Computed values

| Crystal | System | Theory | Remark | XPS chemical shift of Ta 4f7/2 from the substrate component [eV] | Ta 4f7/2 BE shift from the substrate line (initial-state part only) [eV] | Final-state component of the Ta 4f7/2 CLS (referenced to the substrate line) [eV] |
|---|---|---|---|---|---|---|
| TaN(100) (cubic, clean, distorted) | surface Ta atom (bonded to 5 N, and to Si of the adsorbate; 0.5 Å below the adsorbate-free surface's top heavy atom) beside intact adsorbed SiHCl3, areal coverage of 0.65 per square nanometer | r²SCAN ΔSCF on r²SCAN+rVV10 geometries | its lab check passed, but had no case like this; the thin slab distorts; the surface is metastable, as it has a lower form; partly dissociated, with a bond stretched by over 18%; the slab is probably too thin, so it may be 0.4 eV off; at best metastable, as a reacted form is lower | -0.31 | -0.38 | 0.07 |